DFT results

Calculations on the rubidium potassium barium oxide RbKBa₄O₅ [P2/m, #10] with r2SCAN+rVV10 yield a formation energy of -2.35 eV per atom.

Calculations on Mg₃Pt₁₇Ga₄ intermetallic [I4/mmm, #139] with r2SCAN yield a formation energy of -0.57 eV per atom.

Calculations on ScZrNbSi3O12 [I41md] with r2SCAN0 yield a formation energy of -3.30 eV per atom.

Calculations on the gold aluminum sulfide Au₄AlS₂ [P3̄, #147] with r2SCAN yield a formation energy of -0.36 eV per atom.

With PBEsol, we obtain for the barium strontium lanthanum telluride BaSr₂La₃Te₆ [P4̄m2, #115] a formation energy of -1.64 eV per atom.

With PBEsol, we obtain for MgPdPtPb [Cmcm] a formation energy of -0.46 eV per atom.

Calculations on In₃Si₄S₃ [P3̄m1, #164] with r2SCAN+rVV10 yield a formation energy of -0.41 eV per atom.

Calculations on BaNd5Te8 [I-4] with r2SCAN+rVV10 yield a formation energy of -1.76 eV per atom.

Calculations on the titanium tungsten oxide Ti₂WO₇ [C2/m, #12] with r2SCAN yield a formation energy of -2.84 eV per atom.

With r2SCAN, we obtain for Cs2LuYSi2S8 [C2] a formation energy of -1.60 eV per atom.

With r2SCAN, we obtain for Sc37Si30S7 [Amm2] a formation energy of -1.06 eV per atom.

Experimentally, K2S (Fm-3m) has a formation enthalpy of -88 kcal/mol (298 K). With r2SCAN+rVV10, we obtain for the potassium sulfide K₂S [Pnma, #62] a formation energy of -1.26 eV per atom.